Computed values

amorphous indium gallium zinc oxide with an atomic ratio of In:Ga:Zn = 4:2:3, O atom (bonded to 1 In and 2 Ga; 2.76 Å from the defect) at interstitial H (charge -1; as a hydroxyl; nearest metals Ga at 2.2 Å, Zn at 2.2 Å, Ga at 2.5 Å, Zn at 2.6 Å and In at 3.1 Å) / DFT (r2SCAN) (remark: such values missed their lab check; a learned potential made the glass; metals trap two of the electrons, and in HSE06 such forms are almost never as stable as charge +1; includes a lasting rearrangement of the glass) / quadrupole coupling C_Q of ¹⁷O 6.03 MHz / field-gradient asymmetry η 0.10
amorphous InGaZnO4 (cooled at 3 K/ps), O atom (bonded to 1 In, 1 Ga and 1 Zn at 1.84 to 2.13 Å), defect-free, quenched sample 4 / HSE06 on r²SCAN geometries (remark: such values missed their lab check; a learned potential made the glass; the sign means little, as η is near 1) / quadrupole coupling C_Q of ¹⁷O 4.54 MHz
amorphous indium gallium zinc oxide with an atomic ratio of In:Ga:Zn = 4:1:1, O atom (bonded to 3 In and 1 Zn; 2.51 Å from the defect) at interstitial H (charge +1; as a hydroxyl; nearest metals In at 2.3 Å, In at 2.6 Å, Zn at 2.6 Å, In at 2.6 Å and In at 2.8 Å) / DFT (r2SCAN) (remark: such values missed their lab check; a learned potential made the glass) / quadrupole coupling C_Q of ¹⁷O 2.34 MHz / field-gradient asymmetry η 0.82
amorphous In-Zn oxide (In:Zn = 1:3), O atom (bonded to 3 In and 1 Zn at 1.98 to 2.19 Å), defect-free, quenched sample 2 / DFT (r2SCAN) (remark: such values missed their lab check; a learned potential made the glass) / quadrupole coupling C_Q of ¹⁷O -1.40 MHz / field-gradient asymmetry η 0.79
a-GaZnO (Ga:Zn = 2:1), O atom (bonded to 3 Ga; 2.65 Å from the defect) at an O vacancy (charge +2; the missing O was bonded to 2 Ga and 2 Zn; nearest metals Ga at 1.8 Å, Zn at 2.3 Å, Zn at 2.6 Å, Ga at 2.6 Å and Zn at 3.0 Å) / LAK on r²SCAN geometries (remark: such values missed their lab check; a learned potential made the glass; includes a lasting rearrangement of the glass) / quadrupole coupling C_Q of ¹⁷O 6.25 MHz
amorphous In-Ga-Zn oxide (In:Ga:Zn = 3:1:2), O atom (bonded to 1 In and 2 Ga; 2.75 Å from the defect) at an O vacancy holding one H (charge +1; as H on metal; the missing O was bonded to 4 In; nearest metals In at 2.1 Å, In at 2.3 Å, In at 2.3 Å, In at 2.5 Å and Ga at 3.5 Å) / LAK on r²SCAN geometries (remark: such values missed their lab check; a learned potential made the glass) / quadrupole coupling C_Q of ¹⁷O 5.18 MHz
amorphous indium gallium zinc oxide with an atomic ratio of In:Ga:Zn = 1:3:6, O atom (bonded to 2 Ga and 2 Zn at 1.87 to 2.13 Å), pristine structure from quench run 1 / HSE06 on r²SCAN geometries (remark: such values missed their lab check; a learned potential made the glass) / quadrupole coupling C_Q of ¹⁷O 4.32 MHz
a-InZnO (In:Zn = 1:1), O atom (bonded to 2 In and 2 Zn; 2.97 Å from the defect) at an O vacancy holding two H (charge 0; as two H on metals; the missing O was bonded to 3 In and 1 Zn; nearest metals Zn at 1.9 Å, In at 2.1 Å, In at 2.2 Å, In at 2.7 Å and Zn at 3.2 Å) / DFT (r2SCAN) (remark: such values missed their lab check; a learned potential made the glass) / quadrupole coupling C_Q of ¹⁷O -1.66 MHz / field-gradient asymmetry η 0.62
amorphous indium gallium zinc oxide with an atomic ratio of In:Ga:Zn = 2:1:1, O atom (bonded to 2 In, 1 Ga and 1 Zn at 1.86 to 2.45 Å), pristine structure from quench run 6 / r²SCAN with semicore states (remark: such values missed their lab check; a learned potential made the glass; the sign means little, as η is near 1) / quadrupole coupling C_Q of ¹⁷O -3.15 MHz
amorphous In-Ga oxide (In:Ga = 3:1), O atom (bonded to 2 In and 2 Ga; 3.00 Å from the defect) at an O vacancy (charge +2; the missing O was bonded to 2 In and 1 Ga; nearest metals In at 2.1 Å, Ga at 2.4 Å, In at 2.8 Å, In at 3.1 Å and In at 3.5 Å) / LAK on r²SCAN geometries (remark: such values missed their lab check; a learned potential made the glass; includes a lasting rearrangement of the glass) / quadrupole coupling C_Q of ¹⁷O 2.46 MHz
amorphous Ga2O3, O atom (bonded to 3 Ga; 2.41 Å from the defect) at interstitial H (charge -1; as H on metal; nearest metals Ga at 1.6 Å, Ga at 2.3 Å, Ga at 2.6 Å, Ga at 2.7 Å and Ga at 3.1 Å) / DFT (r2SCAN) (remark: such values missed their lab check; a learned potential made the glass; usually not the lowest form at this charge; includes a lasting rearrangement of the glass) / quadrupole coupling C_Q of ¹⁷O 6.38 MHz / field-gradient asymmetry η 0.20
a-InGaO (In:Ga = 2:1), O atom (bonded to 1 In and 2 Ga at 1.81 to 2.08 Å), pristine structure from quench run 1 / r²SCAN with semicore states (remark: such values missed their lab check; a learned potential made the glass) / quadrupole coupling C_Q of ¹⁷O 4.86 MHz
a-InGaO (In:Ga = 1:1), O atom (bonded to 1 In and 2 Ga; 3.90 Å from the defect) at interstitial H (charge +1; as a hydroxyl; nearest metals Ga at 2.4 Å, In at 2.6 Å, In at 2.6 Å, In at 2.9 Å and In at 3.2 Å) / DFT (r2SCAN) (remark: such values missed their lab check; a learned potential made the glass) / quadrupole coupling C_Q of ¹⁷O -4.28 MHz / field-gradient asymmetry η 0.86
amorphous indium gallium zinc oxide with an atomic ratio of In:Ga:Zn = 1:1:4, O atom (bonded to 1 In and 3 Zn at 1.99 to 2.18 Å), pristine structure from quench run 4 / r²SCAN with semicore states (remark: such values missed their lab check; a learned potential made the glass) / quadrupole coupling C_Q of ¹⁷O -2.09 MHz
amorphous indium gallium zinc oxide with an atomic ratio of In:Ga:Zn = 1:1:2, O atom (bonded to 1 Ga and 2 Zn at 1.83 to 1.95 Å), pristine structure from quench run 4 / r²SCAN with semicore states (remark: such values missed their lab check; a learned potential made the glass) / quadrupole coupling C_Q of ¹⁷O 4.98 MHz
amorphous indium gallium zinc oxide with an atomic ratio of In:Ga:Zn = 10:1:1, O atom (bonded to 1 In, 1 Ga and 1 Zn; 3.46 Å from the defect) at interstitial H (charge -1; as H on metal; nearest metals In at 2.0 Å, In at 2.0 Å, In at 2.5 Å, In at 3.0 Å and Zn at 3.1 Å) / DFT (r2SCAN) (remark: such values missed their lab check; a learned potential made the glass; usually not the lowest form at this charge) / quadrupole coupling C_Q of ¹⁷O 5.58 MHz / field-gradient asymmetry η 0.26